DFT-PBEsol gives In2GeTe4 (space group I-4m2) a density of states within about 0.2 eV of the Fermi level of 0.588 states/eV per atom.
DFT (LDA) gives NiAgPt (space group Imma) (P = 4.5 GPa) a density of states within about 0.2 eV of the Fermi level of 1.400 states/eV per atom, a spin polarisation near the Fermi level of -49.10 % and a largest spin moment on one atom of 0.441 μB.
r²SCAN+SOC gives Ba2Pt3CuSn4 (space group P-4m2) (+4.5% uniaxial strain along [001], other dimensions held) a density of states within about 0.2 eV of the Fermi level of 0.500 states/eV per atom.
DFT-r2SCAN predicts that Ag5Li3 (space group P4/mmm) (P = 12 GPa) has a density of states within about 0.2 eV of the Fermi level of 0.303 states/eV per atom.
DFT-PBEsol gives AlSb (space group Cm) (remark: doubtful) a density of states within about 0.2 eV of the Fermi level of 0.312 states/eV per atom.
DFT-r2SCAN gives Mg3Y4Ag (space group P4/mmm) (biaxial ε_∥ = -1%, (110) plane) a density of states within about 0.2 eV of the Fermi level of 0.965 states/eV per atom, an energy relative to the unstrained cell of 1.698 meV/atom and a mean in-plane stress, positive in tension of -1.086 GPa.
v2-sregTM predicts that Sc6RuSe2 (space group P-62m) (P = 12 GPa) has a density of states within about 0.2 eV of the Fermi level of 0.887 states/eV per atom.
r²SCAN-L gives WIrCoCu (space group F-43m) (P = 4 GPa) a density of states within about 0.2 eV of the Fermi level of 0.497 states/eV per atom, a mean Fermi velocity of 3.078 10⁵ m/s, a spin polarisation near the Fermi level of 76.33 % and a largest spin moment on one atom of 1.099 μB.